{"compound": "cubic diamond (carbon)", "system": "(S_C–Cᵢ) defect complex, charge +1, spin 1/2, about C1 symmetry, nucleus: S with 5 C at 1.65 to 1.78 Å, part of the defect, 2.79 Å from the atom with the most spin", "method": "r2SCAN on HSE06 geometries", "³³S nuclear quadrupole coupling constant [MHz]": 6.39, "local spin population from Voronoi analysis [electrons]": 0.014}
{"compound": "amorphous In-Ga-Zn oxide (In:Ga:Zn = 1:4:1)", "system": "In atom (bonded to 6 O; 3.39 Å from the defect) at interstitial H (charge +1; as a hydroxyl; nearest metals Ga at 2.3 Å, Zn at 2.3 Å, Ga at 2.4 Å, Ga at 2.5 Å and In at 2.8 Å)", "method": "DFT (r2SCAN)", "remark": "not checked against measurements; a learned potential made the glass; without the cell's charged background, about 0.2 eV higher per unit of positive charge; with the core hole its sign may differ", "initial-state ΔBE(In 1s) vs. the In mean in the defect-free film [eV]": 0.18, "initial-state In 1s core-level binding energy shift relative to the same atom in the defect-free structure [eV]": 0.22}